Calculated properties

formula & symmetry & case & method & remark & result \\
\hline
TiN & Fm-3m & free-standing 0.75 nm thick (110) film, 5 atomic layers & r²SCAN & - & separation of atomic planes 1 and 2 from the top after relaxation 1.324 angstrom; separation of atomic planes 2 and 3 from the top after relaxation 1.565 angstrom; separation of atomic planes 3 and 4 from the top after relaxation 1.565 angstrom \\
the gas-phase dissociation SiH3(CF3) → SiH2(CF3) + H & - & - & CCSD(T)//ωB97X-D3(BJ) & not checked against measurements & bond dissociation energy at 0 K 3.96 eV \\
amorphous Ga-Zn oxide (Ga:Zn = 5:1) & - & O atom (bonded to 2 Ga and 1 Zn; 3.61 Å from the defect) at an O vacancy (charge +2; the missing O was bonded to 2 Ga and 1 Zn; nearest metals Ga at 2.0 Å, Zn at 2.4 Å, Ga at 2.9 Å, Ga at 3.0 Å and Ga at 3.1 Å) & HSE06 on r²SCAN geometries & such values missed their lab check; a learned potential made the glass; includes a lasting rearrangement of the glass & ¹⁷O quadrupole coupling C_Q (eQV_zz/h) 5.51 MHz \\
gaseous MoCp(NH2)2 & - & name: diamido(cyclopentadienyl)molybdenum & B2GP-PLYP-D3(BJ)//ωB97X-D3(BJ) & not checked against measurements; a ground state's spin is unsure & adiabatic ionization energy (AIE) 5.79 eV; vertical electron affinity EA_v 0.30 eV; adiabatic electron affinity 0.48 eV; anion vertical detachment energy 0.50 eV \\
CH adsorbed on Rh(111) already carrying 4.0 CHC adsorbates per square nanometre & - & slab cell with a surface area of 1.01 nm² & rev-vdW-DF2 & the surface itself rearranges & minimum bond length from adsorbed-species carbon to surface rhodium 1.98 angstrom; C–H bond distance in the adsorbate 1.10 angstrom \\
amorphous phase of In-Ga-Zn-O with 4:2:3 cation stoichiometry & - & Zn atom (bonded to 4 O at 1.89 to 2.13 Å), non-defective cell, melt-quench realization 3 & r²SCAN & such values missed their lab check; a learned potential made the glass & ⁶⁷Zn C_Q 31.5 MHz; asymmetry η$_{Q}$ of the quadrupole coupling tensor 0.68 \\
AlCl3⁺ + C2H4 + 2e⁻ channel in electron ionization of gas-phase AlCl3(C2H4) & - & - & B2GP-PLYP-D3(BJ)//ωB97X-D3(BJ) & not checked against measurements & thermodynamic threshold (T = 0 K) 11.93 eV \\
hydroxylated monoclinic HfO$_{2}$(001) surface with a bridging OH density of 7.6 nm⁻² & - & reaction O-H* + Hf(NEtMe)4 → O-Hf(NEtMe)3* + HNEtMe (first ligand exchange), in-plane supercell area 1.06 nm² & r²SCAN+rVV10 & - & product-state bond length of the newly formed Hf–O bond 2.07 angstrom \\
a 6-layer stack of WS2 in AbA BcB AbA BcB AbA BcB stacking & - & sites lettered from the bottom, anions in capitals & HSE06 on r²SCAN+rVV10 geometries & not checked against measurements & proportion of the conduction-band-edge state localised in layer 5 from the bottom 50 %; proportion of the conduction-band-edge state localised in layer 6 from the bottom 0.00 % \\
Cl/Ag(100) with 9.0 Cl atoms nm⁻² adsorbed on the originally clean surface & - & removal of one surface atom as Ag(g), 1.33 nm² slab cell & rev-vdW-DF2//r²SCAN+rVV10 & not checked against measurements; a rebuilt layer, which a real surface needn't reach; an upper bound & lowest-energy removal cost among the sites examined, any ligands taken off the surface 2.76 eV \\
amorphous phase of In-Ga-Zn-O with 1:4:1 cation stoichiometry & - & O atom (of a hydroxyl; neighbours Ga at 1.92 Å (which has 5 O), Ga at 2.04 Å (5 O), In at 2.55 Å (6 O); H at 0.991 Å; 0.99 Å from the defect) at interstitial H (charge -1; as a hydroxyl; nearest metals Ga at 2.4 Å, Ga at 2.5 Å, In at 2.6 Å, Ga at 2.7 Å and In at 2.9 Å) & r²SCAN & such values missed their lab check; a learned potential made the glass; metals trap two of the electrons, and in HSE06 such forms are almost never as stable as charge +1; includes a lasting rearrangement of the glass; the sign means little, as η is near 1 & ¹⁷O quadrupole coupling C_Q (eQV_zz/h) 4.54 MHz; asymmetry η$_{Q}$ of the quadrupole coupling tensor 0.99 \\
surface reaction CH$_{3}$CHOH_ads → CH$_{2}$CHOH_ads + H_ads on single-crystal Mo(110) & - & - & r²SCAN+rVV10//rev-vdW-DF2 & not checked against measurements & ΔE of reaction with adsorbates at infinite separation -0.66 eV \\
an adlayer of CH3C on Si-terminated tetragonal MoSi2(112) & - & 1.24 nm² cell & rev-vdW-DF2 & not checked against measurements; lies above a mixture of thinner and denser layers in rev-vdW-DF2 & ΔE$_{f}$ per adsorbate at 4.0 nm^-2 vs. CH$_{4}$(g) and H$_{2}$(g), mean 1.56 eV \\
(100) HfF$_{4}$ with one additional HfF$_{4}$ unit & - & reaction HfBr2* + F* + SiBr4(g) → HfBr3* + SiFBr3(g) at the added Hf atom (originally bonded to 6 F), 1.52 nm² slab cell & RPBE//r²SCAN+rVV10 & not checked against measurements & energy change on ligand uptake -0.05 eV \\
bare Si0.5Ge0.5(100), with buckled dimers (p(2×2)) & - & C atom (bonded to 3 H and C) of intact adsorbed acetic acid, coverage 0.82 per nm² & r²SCAN on r²SCAN+rVV10 geometries & one random arrangement of the alloy & initial-state Bader charge of C (no core hole) 0.01 e \\
wurtzite Al$_{0.75}$Sc$_{0.25}$N with 16.7% Y on the cation sublattice & - & (0001) film, equibiaxial strain -3%, one SQS realization, cell contents Al$_{28}$Sc$_{12}$Y$_{8}$N$_{48}$ & LDA & the same calculation in r2SCAN+rVV10 missed its lab check & electromechanical coupling coefficient k_t² 12.3 % \\